Computed values

1. a-Ga2O3, Ga atom (neighbours O at 1.90, 1.93, 2.04, 2.05, 2.10 and 2.12 Å; nearest metal Ga at 2.87 Å; 2.66 Å from the defect) at interstitial H (charge +1; as a hydroxyl; nearest metals Ga at 2.3 Å, Ga at 2.6 Å, Ga at 2.7 Å, Ga at 2.7 Å and Ga at 2.9 Å): HSE06 ΔSCF on r2SCAN geometries (remark: not checked against measurements; a learned potential made the glass; without the cell's charged background, about 0.2 eV higher per unit of positive charge) Ga 2p chemical shift in binding energy, referenced to the average of all Ga sites in the defect-free film 0.34 eV
2. amorphous InGaZnO_x (In/Ga/Zn molar ratio 1/4/1), Ga atom (with a share of the trapped electrons; neighbours O at 1.93, 1.94 and 1.94 Å; nearest metal Ga at 2.42 Å; 5.1 Å from the defect) at an O vacancy holding one H (charge -1; as H on metal; the missing O was bonded to 2 Ga; nearest metals Ga at 1.9 Å, Ga at 2.3 Å, Zn at 2.6 Å, Ga at 2.9 Å and Zn at 3.0 Å): r2SCAN ΔSCF (remark: not checked against measurements; a learned potential made the glass; metals trap two of the electrons, and in HSE06 such forms are almost never as stable as charge +1; without the cell's charged background, about 0.2 eV higher per unit of positive charge) Ga 2p chemical shift in binding energy, referenced to the average of all Ga sites in the defect-free film -0.23 eV
3. amorphous InGaZnO4 with an amorphous SiO2 overlayer (model #2), Ga atom (bonded to 4 O at 1.82 to 1.89 Å; 3.7 Å from the defect's centre; 1.5 Å into the amorphous InGaZnO4 from the interface) at C on O's site with added F (charge +5; 4.4 Å into the amorphous InGaZnO4 from the interface) in a stack: PBEsol ΔSCF on HSE06 geometries (remark: atoms' shifts narrowly missed their lab check; one small model of the interface; includes a wider rearrangement of the stack; an unsure alignment; atoms move off their sites) Ga 2p CLS vs. mean BE inside defect-free a-InGaZnO4 1.35 eV, ΔE_init(Ga 2p) relative to the mean binding energy inside defect-free a-InGaZnO4 1.30 eV, Ga 2p CLS, screening part (ref. mean line inside defect-free a-InGaZnO4) 0.05 eV
4. amorphous gallium-zinc oxide (5:1 Ga:Zn), Ga atom (with a share of the trapped electrons; neighbours O at 1.87, 1.89 and 1.95 Å; nearest metal Ga at 2.39 Å; 4.68 Å from the defect) at interstitial H (charge -1; as a hydroxyl; nearest metals Ga at 2.4 Å, Zn at 2.5 Å, Zn at 2.5 Å, Ga at 2.6 Å and Ga at 2.7 Å): r2SCAN ΔSCF (remark: not checked against measurements; a learned potential made the glass; metals trap two of the electrons; includes a lasting rearrangement of the glass; without the cell's charged background, about 0.2 eV higher per unit of positive charge) Ga 2p chemical shift in binding energy, referenced to the average of all Ga sites in the defect-free film -0.23 eV
5. amorphous InGaZnO_x (In/Ga/Zn molar ratio 2/1/3), metal with a share of the trapped electrons at an O vacancy (charge 0): HSE06 ΔSCF on r2SCAN geometries (remark: not checked against measurements; a learned potential made the glass; some sites may ionize in a larger cell) Ga 2p BE shift vs. the defect-free film's Ga mean (average of 7 Ga sites) -0.67 eV, Ga 2p XPS binding-energy shift from the element's average in the defect-free film (lowest of 7 sites occupied by Ga) -1.41 eV, Ga 2p core-level binding energy shift relative to the Ga average in the defect-free film (maximum over 7 sites where the atom is Ga) -0.41 eV, intersite spread in the chemical shift of the Ga 2p photoelectron binding energy (1σ, restricted to the 7 sites where that atom is Ga) 0.34 eV
6. amorphous indium-gallium oxide (3:1 In:Ga), metal with a share of the trapped electrons at interstitial H (charge -1; with two electrons trapped on metals): HSE06 ΔSCF on r2SCAN geometries (remark: not checked against measurements; a learned potential made the glass; without the cell's charged background, about 0.2 eV higher per unit of positive charge; some sites may ionize in a larger cell; some sites aren't minima in HSE06; some sites include a lasting rearrangement of the glass; most sites are probably less stable than at charge +1) Ga 2p BE shift vs. the defect-free film's Ga mean (average of 8 Ga sites) -0.50 eV, Ga 2p XPS binding-energy shift from the element's average in the defect-free film (lowest of 8 sites occupied by Ga) -0.99 eV, Ga 2p core-level binding energy shift relative to the Ga average in the defect-free film (maximum over 8 sites where the atom is Ga) -0.16 eV
7. amorphous In-Ga-Zn oxide (In:Ga:Zn = 10:1:1), Ga atom (neighbours O at 1.83, 1.84, 1.86 and 1.87 Å; nearest metal In at 3.21 Å), defect-free, quenched sample 7: HSE06 ΔSCF on r2SCAN geometries (remark: not checked against measurements; a learned potential made the glass) Ga 2p chemical shift in binding energy, referenced to the average of all Ga sites in the defect-free film -0.12 eV
8. SiO2/GaN(1-100) interface, Ga atom (bonded to 3 N at 1.85 to 1.88 Å; 2.4 Å from the defect's centre; 4.6 Å into the GaN from the interface) (the higher in binding energy of 2 such) at an N vacancy (charge +3; 3.4 Å into the GaN from the interface) in a stack: HSE06 ΔSCF (remark: atoms' shifts narrowly missed their lab check; one small model of the interface) Ga 2p BE shift (reference: mean line position inside defect-free GaN) 2.16 eV